crystal & space group & case & experiment & theory & result \\
\hline
trigonal Rh2IrSi2 & P-3m1, #164 & nonmagnetic calculation & - & PBE & volume per atom 14.2 Å³/atom \\
monoclinic K2WO4 & C2/m, #12 & - & formation enthalpy -1510.3 kJ/mol & r2SCAN & formation energy -2.38 eV/atom \\